Simulation summary

compound; system; method; remark; result
IrO(hfac)(ads) on Ir(100); hfac: hexafluoroacetylacetonate; rev-vdW-DF2; this method missed its lab check; formation energy relative to Ir(s), H2O(g), CH4(g), HF(g) and H2(g) 9.18 eV
adsorbed NH2 on the rhodium (211) surface already bearing 1.7 methylcyclopentadienyl groups per square nanometer; 1.78 nm² surface supercell; optB88-vdW//rev-vdW-DF2; "the same calculation in rev-vdW-DF2 missed its lab check on clean surfaces; the layer has a lower arrangement that the search missed"; E_form using NH3 gas and H2 gas as references -0.94 eV